{"formula": "Ba2Ni2O5", "sg": "Aea2", "xc": "r2SCAN+U", "cell volume per atom [A^3/atom]": 18.6}
{"formula": "C₅H₄", "sg": "I-42m, no. 121", "xc": "r2SCAN+rVV10", "cell volume per atom [A^3/atom]": 6.1}
{"formula": "ThFe4Si", "sg": "P3m1", "xc": "r2SCAN", "cell volume per atom [A^3/atom]": 15.4}
{"formula": "F1 La3 O4", "sg": "R-3m, no. 166", "xc": "r2SCAN", "cell volume per atom [A^3/atom]": 16.2}